First-principles data

## a-InGaZnO$_{4}$ at a low density of 4.75 g/cm³, O vacancy (charge +1; the missing O was bonded to 1 In, 1 Ga and 2 Zn; nearest metals Ga at 2.0 Å, In at 2.1 Å, Zn at 2.7 Å, Zn at 2.8 Å and In at 3.3 Å)
HSE06 on r2SCAN geometries results
remark: not checked against measurements; a learned potential made the glass; this form is never the stable one in HSE06
rms width of the whole ESR spectrum from In, Ga and H hyperfine coupling: 410.5 mT
standard deviation σ of the entire In, Ga and H hyperfine pattern in ESR after removing the nucleus with the largest contribution: 80.7 mT
fractional spin participation ratio in a supercell of approximately 170 atoms: 0.047